Simulation summary

cubic LaB6(111) on a tetragonal AlInAs2(100) [zincblende (110)] substrate
functional: r²SCAN+rVV10
remark: this method failed a lab check: work of separation
work of separation W_sep: 0.765 J/m2